Within PBEsol with a finer k-mesh on r²SCAN+rVV10 geometries, a tetragonal PbTiO3(001) thin film (space group P4mm) with platinum (001) top and bottom electrodes shorted together (17 cation planes thick, ending in PbO, fcc Pt strained to fit the film, abrupt single-domain model, with Ca in place of all the outermost cations at its top interface, polarized away from the top interface) (remark: the same calculation in HSE06 missed its lab check) is found to have an electron barrier height for polarization directed away from the interface of 1.28 eV, an n-type Schottky barrier with polarisation pointing towards the interface of 0.87 eV, a hole SBH at the interface on the tail side of the polarization vector of 0.38 eV and a p-type SBH (polarization into the interface) of 0.80 eV. Within BEEF-vdW on rescaled rev-vdW-DF2 geometries, an interstitial S atom in the subsurface layers of the Al/Sc-terminated Al3Sc(111) slab (1.1 × 10¹⁴ S atoms/cm², most stable position down to a depth of 2.15 Å) (remark: the same calculation in rev-vdW-DF2 missed its lab check on pure metals; metastable, as a structure with a displaced host atom lies over 1 eV lower) is found to have a S incorporation energy referenced to gaseous H2S minus H2 (negative means exothermic) of 0.63 eV and an energy relative to the adsorbed state S* of 2.76 eV. The band of the C-O stretch of CO bonded to Mo (the higher in wavenumber of 2 such; one mode per cell) at the reacting site after the step Mo(CO)6 → Mo(CO)5* + CO on (-111) facet of monoclinic HfO2 hydroxylated to 2.3 terminal and 2.3 bridging OH sites per nm² (in-plane cell area of 1.3 nm²) was studied in rev-vdW-DF2 (remark: such values missed their lab check in r2SCAN+rVV10; the product may have lower forms), where its harmonic frequency equals 2067 1/cm. Within LAK + Landauer transport, N at the Σ7 (0001) twist grain boundary in hcp Ru (interstitial, 2.26 solute atoms per nm²) (remark: the same calculation in r2SCAN missed its lab check on pure metals' clean boundaries; the solute changed the boundary's structure; may not be converged) is found to have an added area-specific resistance vs. the undoped boundary of -0.047 fΩ m², a Sharvin-corrected specific resistance of 0.586 fΩ m², a ⟨R⟩, average electron reflection probability of 49.8 % and an areal Landauer conductance of 0.8501 ×10¹⁵ S/m². An O atom (bonded to 4 Hf at 2.10 to 2.35 Å; 3.9 Å into the monoclinic HfO2(010) from the electrode's outer plane) in a stack of monoclinic HfO2(010) between W(110) electrodes was studied in r²SCAN ΔSCF (remark: atoms' shifts narrowly missed their lab check; one small model of the interface; the oxide's binding energies are probably too high), where its O 1s binding energy relative to the Fermi level, calibrated to one measured line equals 531.20 eV. Within rev-vdW-DF2, Ru(dmbd)(CO)3 adsorbed on Al-terminated RuAl(100) (dmbd: 2,3-dimethylbutadiene) (remark: this method missed its lab check on binding energies) is found to have an adsorption Gibbs free energy ΔG_ads(T, p) at T = 200 °C and p = 10 Pa, harmonic approximation of 0.25 eV, an adsorption Gibbs free energy ΔG_ads(T, p) at T = 300 °C and p = 10 Pa, harmonic approximation of 0.57 eV and an adsorption Gibbs free energy ΔG_ads(T, p) at T = 400 °C and p = 10 Pa, harmonic approximation of 0.88 eV. The initial uptake of HfCl4 after the inhibitor acetic acid (100 Pa; a full layer wherever it stays) on disordered RuO2 layer on Ru(0001), with 3.8 OH per nm² (a model of ruthenium's native oxide) versus amorphous SiO2 with 4.1 OH per nm² (precursor partial pressure 10 Pa) was studied in transition-state theory on optB88-vdW//r²SCAN+rVV10 (no better than guessing on published processes) (remark: r2SCAN+rVV10 missed its lab check on sticking probabilities; first steps on ideal surfaces, not a film's selectivity; one patch of a glass that a learned potential made; the limits are for a further step that takes 1 s or no time; the slab has a lower form; this approach missed its lab check on selectivity; uptake on SiO2 may be too low; uptake on oxidised Ru is rough), where its lower bound on log10 of the oxidized Ru:SiO2 uptake-rate ratio at 150 °C equals 0.0 and its upper limit of lg(R_Ru,ox/R_SiO2) at T = 150 °C equals 2.3. A Hf substitutional on Al in B2 NiAl was studied in RPBE (remark: not checked against measurements), where its V_rel equals 9.7 Å^3, its slope of the defect formation energy versus biaxial strain in the (001) plane (tensile positive) equals -62 meV/% and its slope of defect formation energy vs. axial tensile strain, uniaxial stress in the [100] direction equals -19 meV/%. Within ωB97M-V//ωB97X-D3(BJ), the gas-phase dissociative ionization e⁻ + SiMe → Si + CH3⁺ + 2 e⁻ (remark: not checked against measurements) is found to have a 0 K thermochemical threshold energy of 12.76 eV. Within B3LYP-D4/C-PCM, TS2 (Hf(OH)3-OHf(OH)3 + HCl, Hf–O cleavage, HfO2 cluster model, aq.) (3 further explicit waters, etchant at 1 mol/L, its parts already together, a path on which the metal first binds the new group; at this point: Hf-O breaks) is found to have an internuclear distance of the scissile Hf–O bond to the leaving group of 3.045 Å and a magnitude of the imaginary wavenumber of 95 1/cm. Within ωB97M-V/SMD//B3LYP-D4, the aqueous cleavage of the Si-N bond of Si(NH2)2(OH)-NHSiH3 (a cluster model of silicon nitride) by H2O2 (keeping its O-O bond) (explicit solvation by 3 further H2O, 1 mol dm⁻³ etchant, by an associative mechanism) (remark: this method missed its lab check) is found to have a fourth transition-state free energy with respect to infinitely separated reactants (silicon–nitrogen bond cleavage, 25 °C) of 38.1 kJ/mol and a Gibbs free energy of the product complex relative to the separated reactants at 25 °C of -34.2 kJ/mol. Within ωB97M-V/SMD//B3LYP-D4, the second transition state in the aqueous cleavage of the Ge-Ge bond of GeHF2-GeH3 (a cluster model of germanium) by F⁻ (3 further explicit waters, etchant at 1 mol/L, associative path; at this point: Ge-O forms) is found to have a Ge–Ge(leaving group) Wiberg bond index of 0.90, a q_IAO(central Ge) of 1.19 e, a partial charge on the leaving germanium from intrinsic atomic orbital analysis of 0.22 e and a WBI of the forming Ge–O bond of 0.13. A Ce substitutional on Al in corundum (Al2O3) (+1 charge state, excluding phonon scattering by free carriers, isotropic average) was studied in PBEsol (partly with r²SCAN force constants) + T-matrix and Boltzmann transport (remark: the same calculation in r2SCAN missed its lab check on dopants that give free carriers; the defect's scattering is probably a little low; may not be converged in the phonon mesh), where its k_L (300 K, defect conc. 1e17 cm⁻³) equals 36.4 W m⁻¹ K⁻¹, its κ_L at room temperature with 1 × 10¹⁸ defects/cm³ equals 36.0 W m⁻¹ K⁻¹, its lattice thermal conductivity κ_l (300 K, 1e19 defects/cm³) equals 33.6 W m⁻¹ K⁻¹, its lattice thermal conductivity at room temperature for a defect concentration of 1 × 10²⁰ cm⁻³ equals 24.1 W m⁻¹ K⁻¹ and its phonon heat conductivity for 1 × 10²¹ defects per cubic centimeter at room temperature equals 10.1 W m⁻¹ K⁻¹. flat, adsorbate-free fcc Cu(311) surface (primitive surface unit cell) was studied in r²SCAN + Boltzmann transport (remark: this method missed its lab check), where its diffuse scattering fraction 1 - p (0 for specular scattering) equals 0.472, its Δρ·d per surface, thick-film limit, averaged over current directions equals 5.73 μΩ cm nm, its dρ/d(1/t) per surface in the thick-film limit, J ∥ [01-1] equals 4.77 μΩ cm nm, its dρ/d(1/t) per surface in the thick-film limit, J ∥ [2-3-3] equals 6.69 μΩ cm nm, its surface diffuseness 1 − p of the unrelaxed structure (0 = fully specular) equals 0.495 and its thickness-normalised excess resistivity Δρ·d for one surface of a thick film, 100% diffuse scattering equals 12.14 μΩ cm nm. Within r²SCAN+rVV10, polar orthorhombic (Pca21) HfO2 with Be on 9.38% of the cation sites and compensating vacancies on 4.69% of the O sites (stress-free, one quasi-random Hf29Be3O61 cell) (remark: not checked against measurements; the polar phase is strongly distorted; a more distorted form of the stress-free polar phase is lower) is found to have a bulk modulus K (VRH) of 200 GPa and a G_VRH of 88 GPa. An N atom (in C11H24N3Zr; bonded to H, 2 C and Zr; donating an H bond to O) of reacted ZrCp(NMe2)3 (turned into C11H24N3Zr (with H from the slab, on O)) on amorphous SiO2 with 4.1 OH per nm² (coverage 0.69 per nm²) was studied in r²SCAN ΔSCF on r²SCAN+rVV10 geometries (remark: its lab check passed, but had no case like this; one small patch, and a learned potential made the glass; the surface is metastable, as it has a lower form; other products may be lower), where its N 1s core-level binding energy (CLBE, from the surface's pre-adsorption vacuum level, aligned to one measured peak) equals 404.80 eV. the Cl_O defect in a-In-Ga-O (In/Ga = 2/1) (former O site (4 × In, originally 2.08, 2.14, 2.15, 2.40 Å), E_F at CB edge, vs. 1/2 Cl2 and 1/2 O2) was studied in HSE06 (remark: a learned potential made the glass; not checked against measurements; one site in one model), where its defect formation energy, q = +1 equals 2.25 eV. dissociation of adsorbed SiClF2 into adsorbed SiClF and an adsorbed F atom on Si-terminated IrSi(011) (axes b < a < c) was studied in rev-vdW-DF2 (remark: not checked against measurements), where its reaction energy with each species adsorbed separately equals -0.44 eV. Within LC-ωPBE, a Si dangling bond (backed by three Si, a centre of the Pb family) near the interface of SiO2 on pseudomorphic Si0.75Ge0.25(110) with the in-plane lattice constant of Si (0.7 Å into the Si0.75Ge0.25 from interface 2, total charge 0, reaction: Si• + H2 → Si-H + H) (remark: one path at one site in one model; the released atom ends up bonded, not free; the same calculation in HSE06 missed its lab check) is found to have an initial-state energy relative to the isolated neutral dangling bond and gas-phase H2 of 0.50 eV, a saddle-point energy relative to the neutral dangling bond and H2 at infinite separation of 1.58 eV, a final-state energy, E_FS, with the bare neutral dangling bond and H2 in the gas phase as the energy zero of 1.07 eV and a ΔE(∞), reactants and products each at infinite separation of 1.03 eV. O-deficient site (V_O) with 2 H added, close to the a-Al2O3/a-InGa3Zn2O8 interface (in the amorphous InGa3Zn2O8, 0.8 Å away from interface 2) was studied in HSE06 (remark: one site in one model; a lower structure may be missing; the passivant doesn't stay bonded at the defect; not checked against measurements), where its energy change on passivation, atoms exchanged with H2 molecules, Fermi level at midgap of amorphous InGa3Zn2O8 (negative if exothermic) equals -3.51 eV. The etch step HF(g) → F (on 1 Ti) + H (on 1 O) (HF splitting its H-F bond, starting over Ti and O) on bare anatase TiO2(101) (surface area of 1.16 nm² per cell) was studied in transition-state theory on r²SCAN+rVV10 (remark: not checked against measurements), where its log10 of the rate coefficient in s⁻¹ for crossing the activation barrier from the adsorbed state, 25 °C equals 11.5, its log10 of the rate coefficient in s⁻¹ for crossing the activation barrier from the adsorbed state, 250 °C equals 11.8 and its log10 of the rate coefficient in s⁻¹ for crossing the activation barrier from the adsorbed state, 600 °C equals 12.0. A free-standing 0.51 nm thick (111) film of CoSi (P213) (8-atomic-layer slab, asymmetrically terminated, top ending in Co and truncated 0.71 Å above the next Si layer) was studied in r²SCAN (remark: magnetic here, unlike the bulk, perhaps spuriously), where its geometry-optimised interlayer separation (layers 1 and 2 from the top) equals 0.551 Å, its geometry-optimised interlayer separation (layers 2 and 3 from the top) equals 0.727 Å and its geometry-optimised interlayer separation (layers 3 and 4 from the top) equals 0.839 Å. A C atom (bonded to F and 2 C, and to Mo of the surface) of intact adsorbed hexafluorobutadiene on adsorbate-free Mo(110) (adsorbed at an areal density of 0.89/nm²) was studied in r²SCAN ΔSCF on r²SCAN+rVV10 geometries (remark: its lab check passed, but had no case like this; at best metastable, as a reacted form is lower), where its C 1s binding energy (referenced to the Fermi level, calibrated to one measured line) equals 285.98 eV. Within r²SCAN on r²SCAN+rVV10 geometries, Mg_Zn at the 180° (21-30) domain wall in wurtzite ZnO (IDB* domain wall, kink-to-kink distance 2½ cells, step carried by the kinks already present, charge state q = 0, planar defect density of 1 per 89 Å² of wall) (remark: not checked against measurements) is found to have an activation energy of the single wall step that crosses the defect, taken in the easier direction of 0.495 eV, an E_a for the wall step through the defect, harder direction of 0.496 eV, an overall activation energy for the domain wall to cross the defect, easier direction of 0.504 eV, an overall energy barrier for the domain wall to pass the defect, harder direction of 0.505 eV and a domain-wall motion barrier without the defect, for the same wall area of 0.486 eV. Within ωB97M(2)//PBE0-D3(BJ), the gas-phase reaction GeH3(OtBu) → GeH3 + OtBu (remark: not checked against measurements) is found to have an enthalpy of bond dissociation at 298 K of 370.9 kJ/mol. A N substitutional on O in ordered Hf0.5Zr0.5O2 (Pc) (polar orthorhombic phase, Hf and Zr in alternate (001) planes, charge +3, at a 3-fold site of O, C1 symmetry, local vibrational mode: the highest of 2, mainly a stretch of O-N) was studied in HSE06 at r²SCAN's lattice (remark: its lab check passed, but had no case like this; the structure may be metastable in r2SCAN), where its harmonic vibrational frequency equals 999 1/cm. A carbon divacancy in 3C-SiC (3C polytype, charge +1, spin 1/2, about Cs symmetry, nucleus: C with 4 Si at 1.87 to 1.90 Å, 1.87 Å from the atom with the most spin, mean of 2 alike, the higher in isotropic coupling's size of 2 such) was studied in PBEsol on HSE06 geometries, where its ¹³C Fermi contact term a equals 18.2 MHz, its dipolar part of the ¹³C hyperfine interaction, (A∥ − A_iso)/2 equals 4.77 MHz and its atomic spin population (Voronoi partitioning) equals 0.049 electrons. Within transition-state theory on r²SCAN+rVV10, the reaction O-H* + Ru(tmm)(CO)3 → O-Ru(CO)3(tmm·H)* (Ru(tmm)(CO)3 = tricarbonyl(trimethylenemethane)ruthenium) at a full inhibitor layer of acetylacetone (enol) (bound by Hacac + OH* → C5H7O2* + H2O; 3.0 per nm²), less one molecule per cell, on hydroxylated monoclinic ZrO2(-111), with 4.5 bridging OH per nm² (1.33 nm² cell, gas at 10 Pa) (remark: not checked against measurements; the reference layer relaxed to a lower form; with estimated vibrations) is found to have a k_B T² d ln k/dT for the reaction from the adsorbed state at 250 °C of 1.52 eV, a log10(A / s⁻¹) for the reaction from the adsorbed state at 250 °C of 13.2, a lg(k/s⁻¹) for the reaction starting from the adsorbed state, 250 °C of -1.4, a log10 of the backward rate constant (s⁻¹) at 250 °C of 5.1 and a log10 of the gross forward rate per site in s⁻¹ at 250 °C, not corrected for the reverse reaction of -10.1. The Ge–vacancy pair in Au (at the energy minimum of the migration path) was studied in PBEsol (remark: a rival form or path lies close; this method missed its lab check), where its V_rel equals -7.0 Å^3. Within PBE0-D3(BJ)/SMD//B3LYP-D4 with no outer waters, the aqueous conversion of [WO2(OH)2(H2O)2] and C3H4O4 into [WO2(C3H3O4)(OH)(H2O)] with elimination of 2 H2O (ligand, in any protonation state: malonate) (remark: not checked against measurements, and ωB97M-V/SMD's mean absolute error on binding constants is 8.1 log units) is found to have a base-10 logarithm of the equilibrium constant at 25 °C of 1.8. Within PBEsol on rescaled r²SCAN geometries, cleavage on the (100) plane of Si (Fd-3m) (cleaved between atomic layers spaced 1.36 Å apart) (remark: not checked against measurements; may be of another magnetic state) is found to have a relaxed work of separation W_sep in the 1×1 surface cell (both surfaces combined) of 4.37 J/m², a rigid W_sep (both faces together, unrelaxed) of 4.59 J/m² and a σ_max of the rigid traction–separation curve (estimated at the r²SCAN peak position) of 30.4 GPa. Interstitial O in cubic Y2O3 (Ia-3) (charge +1, spin 1/2, about C1 symmetry, nucleus: Y with 6 O at 2.16 to 2.32 Å, 2.29 Å from the atom with the most spin) was studied in PBEsol on HSE06 geometries (remark: the isotropic part lacks core polarization), where its isotropic HFCC of ⁸⁹Y equals 3.74 MHz and its ⁸⁹Y dipolar hyperfine coupling constant T (A∥ = A_iso + 2T) equals -0.02 MHz.